First-principles data

Q: What does GGA-PBE give for Ti-site vanadium in Ti2CN (space group #166) (substitution level 1/14)?
A: The density of states within about 0.4 eV of the Fermi level is 0.345 states/eV per atom.